Computed values

At the HSE06+D3 level, hexagonal B8S9Se6 (P63/m) shows a net magnetization of 0.00 μB per atom.